Au2Ag3, (100) film, about 10 Å thick, with Cd for the outermost Ag | r2SCAN | work function: 4.4 eV
Co4GaSe8 [F-43m, No. 216], (001) facet, 15.0 Å thick | HSEsol | calculated band gap: 0.0 eV
V2Sn3S10 [C2/m, No. 12] | HSE03 | net moment: 0.1 μB per atom
Co3Cu2Al8 [Cmmm, No. 65], (110) facet, 6.5 Å thick | PET-OMat-S (machine-learned potential) | surface energy: 1.3 J/m²
La9In3C2 [P-3m1, No. 164], neutral nitrogen at an interstitial site, 28-atom supercell, elemental reference states | OFR2 (remark: doubtful: it includes the strain energy of another functional's geometry) | defect formation energy: -3.6 eV
LN-type ZnSnO3, substitutional boron impurity at the zinc site, 1 out of 8 | HSE06 | substitution energy: 0.5 eV
LaNiRuGe2 [I-4m2, No. 119] | vdW-DF | density of states within about 0.4 eV of the Fermi level: 0.676 states/eV per atom
In2TeS5 [P1] | HSE06 | calculated band gap: 2.7 eV